Calculated properties

With r2SCAN, we obtain for Y₄MgPt in F4̄3m, No. 216 a nearest neighbours (Y–Pt) of 2.86 Å, a nearest neighbours (Mg–Mg) of 3.11 Å and a nearest neighbours (Y–Mg) of 3.36 Å.
With r2SCAN+U, we obtain for Mo₆O₁₁ in P1̄, No. 2 a nearest neighbours (Mo–O) of 1.97 Å.
With r2SCAN, we obtain for Ti₂RhIr in Fm3̄m, No. 225 a nearest neighbours (Ti–Ir) of 2.68 Å and a nearest neighbours (Ti–Rh) of 2.68 Å.
With r2SCAN+rVV10, we obtain for Sr₈Sb₅Br in I4̄, No. 82 a nearest neighbours (Sr–Sb) of 3.26 Å and a nearest neighbours (Sr–Br) of 3.36 Å.